We ran r²SCAN on r²SCAN+rVV10 geometries on the adsorbed product of the step BH3 → BH2* + H* on clean Ru(0001) surface (surface coverage 0.99 nm⁻²) (remark: the product may have lower forms) and found that its work function with the adsorbate is 4.93 eV.

We ran transition-state theory on r²SCAN+rVV10 on a single Si adatom on Ta(110) (remark: this method missed its lab check on barriers) and found that its rate per path of hopping in the easiest direction (25 °C) is 0.25 s⁻¹, its rate per path of hopping in the easiest direction (100 °C) is 130 s⁻¹, its rate per path of hopping in the easiest direction (250 °C) is 150000 s⁻¹ and its rate per path of hopping in the easiest direction (400 °C) is 7.6e+06 s⁻¹.

When a surface Co atom (bonded to 7 Si, and to Br of the adsorbate; 0.5 Å below the adsorbate-free surface's top heavy atom; one of 2 alike) beside reacted Br2 (split into 2 × Br (on Co and Si)) on (111)-oriented CoSi2 with a bare surface ending in the atomic planes Si, Co, Si (surface coverage 0.91 nm⁻²) is calculated with r²SCAN+rVV10 (remark: other products may be lower), the shortest bond length Co-Si is 2.29 Å, the longest bond length Co-Si is 2.37 Å and the bond length Co-Br (to the adsorbate) is 2.52 Å.

When the dissociation of adsorbed CH2CHCHCH2 into adsorbed CH2CHCCH2 and H on Ir(111) is calculated with harmonic transition-state theory on optB88-vdW//rev-vdW-DF2 (remark: the same calculation in rev-vdW-DF2 missed its lab check on barriers), the log10 of the forward rate constant in s⁻¹ (200 °C) is 10.2, the log10 of the forward rate constant in s⁻¹ (300 °C) is 10.7, the log10 of the forward rate constant in s⁻¹ (400 °C) is 11.0, the log10 of the backward rate constant in s⁻¹ (300 °C, per site at unit coverages) is 7.2 and the log10 of the reaction probability per collision from the gas (300 °C) is 0.0.

We ran LAK on r²SCAN geometries on an O atom (bonded to 3 In at 2.12 to 2.15 Å) in reduced-density amorphous InGaZnO4 (ρ = 5.24 g cm⁻³) (melt-quench model no. 8, without defects) (remark: such values missed their lab check; a learned potential made the glass; the sign means little, as η is near 1) and found that its quadrupole coupling C_Q of ¹⁷O is 2.13 MHz.

We ran rev-vdW-DF2 on the band of the C-H stretch of CH bonded to C and Si (2 modes per cell) at the reacting site after the step C2H2(g) → C2H2* (at the two atoms of one dimer (bare Si and bare Si)) on otherwise H-covered 3C-SiC(001)-2×1 (1.5 nm² surface cell) (remark: the product may have lower forms) and found that its mean length of the stretching bonds is 1.101 Å.

We ran ωB97M-V//r²SCAN+rVV10 with a CCSD(T) cluster correction on the ligand transfer F* + NbCl5 → Cl* + NbFCl4, which hands Cl to a top Si atom (originally bonded to 3 O and 1 F) on α-cristobalite SiO2(101) with an F coverage of 4.9 nm⁻² (1.63 nm² supercell) (remark: r2SCAN+rVV10 missed its lab check on barriers; a higher saddle may lie on the way) and found that its activation barrier (from the adsorbed state) is 1.14 eV, its transition-state energy (relative to the separated reactants) is 0.69 eV, its reverse barrier (from the adsorbed products) is 0.75 eV and its overall barrier (largest rise from any state to a later one, desorption included) is 1.14 eV.

When the Zr-Pb-Sn compound Zr5Pb3Sn [P63/mcm] (r2SCAN-relaxed structure) is calculated with r²SCAN with spin–orbit coupling + Boltzmann transport with a constant mean free path (remark: not checked against measurements), the transverse orbital magnetoresistance Δρ/ρ (averaged over three axes, with field times mean free path at 100 T nm) is 4.0 %, the transverse orbital magnetoresistance Δρ/ρ (averaged over three axes, with field times mean free path at 1000 T nm) is 84 %, the longitudinal orbital magnetoresistance Δρ/ρ (averaged over three axes, with field times mean free path at 100 T nm) is 1.5 % and the longitudinal orbital magnetoresistance Δρ/ρ (averaged over three axes, with field times mean free path at 1000 T nm) is 23 %.

When MoBr_ad on the Si termination of tetragonal MoSi2(112) already bearing O adatoms at an areal density of 12.1 nm⁻² (supercell area of 1.24 nm²) is calculated with RPBE//rev-vdW-DF2 (remark: the same calculation in rev-vdW-DF2 missed its lab check on clean surfaces; the surface itself rearranges; the layer rearranges into a higher form than its reference, and a lower one may exist; the layer has a lower arrangement that the search missed; may include a further rebuilding of the surface), the formation energy (against Mo(s), HBr(g) and H2(g)) is 0.26 eV and the change in adsorption energy from the clean surface (positive if weaker) is 1.76 eV.

We ran r²SCAN ΔSCF on r²SCAN+rVV10 geometries on a surface O atom (bonded to H and Al, and to Al of the adsorbate; 0.5 Å below the adsorbate-free surface's top heavy atom) beside intact adsorbed AlMeCl2 on amorphous Al2O3 with 7.2 OH per nm² (coverage 0.90 per nm²) (remark: its lab check passed, but had no case like this; one small patch, and a learned potential made the glass; the surface is metastable, as it has a lower form) and found that its core-level O 1s binding energy (from the vacuum level of the adsorbate-free surface, calibrated to one measured line) is 538.18 eV, its core-level O 1s binding-energy shift (relative to the substrate's own line) is 2.15 eV, its initial-state part of the O 1s shift (relative to the substrate's own line) is 1.33 eV and its final-state (screening) part of the O 1s shift (relative to the substrate's own line) is 0.82 eV.

We ran ωB97X-D3(BJ) on the gas-phase abstraction AlH(CH3)2 + O → Al(CH3)2 + OH and found that its reaction entropy at 298 K and 1 bar is 16.5 J/(mol K) and its zero-point contribution to the reaction enthalpy is 3.0 kJ/mol.

We ran r²SCAN+rVV10 on rev-vdW-DF2 geometries on an ordered monolayer of the carboxylic acid C19H38O2 (R-COOH → RCOO* + ½ H2, R = octadecyl) on bare Mo(110) surface (grafting density 3.58 molecules/nm², 1 per simulation cell) (remark: not checked against measurements; a carboxylate has bent over, and binds through its carbon too) and found that its reaction energy per molecule (from the uncoated surface and the gas, negative if favourable) is -4.08 eV.

We ran TASK on extra H atom at an interstitial site near the amorphous Al2O3/amorphous InGaZn4O7 interface (distance to interface 1 = 1.2 Å, in a-InGaZn4O7, CN(O) = 1 at q = +1, CN(In) = 1 at q = -1) (remark: one site in one model; one charge is only metastable; the glass itself may hold the carrier; its depth differs with its charge; the same calculation in HSE06 missed its lab check) and found that its transition level above valence band of amorphous InGaZn4O7 (+1/-1) is 2.57 eV.

We ran GGA-PBEsol on Hf0.5Zr0.5O2, polar orthorhombic phase (Pca21) ((111) film under +3% biaxial strain, one quasirandom Hf16Zr16O64 supercell, lowest of the unconstrained polarization-reversal paths found, 32 f.u. reversed) (remark: not checked against measurements) and found that its switching barrier is 20.0 meV per formula unit.

We ran harmonic transition-state theory on RPBE//rev-vdW-DF2 on the elementary step H2_ads → 2 H_ads at the Si-terminated Mo3Si(110) surface and found that its log10 of the forward rate constant in s⁻¹ (200 °C) is 9.7, its log10 of the forward rate constant in s⁻¹ (300 °C) is 10.2, its log10 of the forward rate constant in s⁻¹ (400 °C) is 10.6, its log10 of the backward rate constant in s⁻¹ (300 °C, per site at unit coverages) is 13.1 and its log10 of the reaction probability per collision from the gas (300 °C) is -3.9.

When the pre-reaction complex of the gas-phase ligand exchange Al(CH3)3 + AlI3 → Al(CH3)2I + Al(CH3)I2 (total electron spin 0) is calculated with r²SCAN-D4//ωB97X-D3(BJ) (remark: not checked against measurements), the enthalpy at 298 K relative to the separated reactants is -40.6 kJ/mol.